DFT results

crystal, space group, theory, shear modulus [GPa], Young's modulus [GPa]
tetragonal AgZn₂AlTe₄, I4̄2m, r2SCAN+rVV10, 21, 55
orthorhombic MnFeBO₄, Pnma, r2SCAN+U, 77, 199
cubic Zr₂Co₃RhIn₂, Pn3̄m, r²SCAN, 78, 199
hexagonal NiTi₄N₃, P6₃/mmc, r²SCAN, 104, 271
Mn2MoF7, C2221, r2SCAN+U, 25, 68
orthorhombic Li₂CuVO₄, Pna2₁, r2SCAN+U, 31, 83
Ba4SnC3, P21/m, r²SCAN, 14, 36
cubic KFe₅O₈, P4₃32, r2SCAN+U, 70, 186
Rh2TeO6, P-31m, r2SCAN+rVV10, 54, 133
tetragonal Ti₂TcO₆, P4̄2₁m, r2SCAN+U, 109, 284
Tl4SnS3, Cc, r2SCAN+rVV10, 8.8, 23.3
Sc3ZrIr4BiSb3, P-43m, r²SCAN, 53, 141
monoclinic NaBaBO₃, C2/m, r²SCAN, 30, 78
cubic Ti₃Al₂O, P4₁32, r²SCAN, 112, 271
NaNi4O8, C2/m, r²SCAN, 38, 96
monoclinic Ni₅Mn₄Al₆Ge₃O₂₄, C2/m, r²SCAN, 82, 217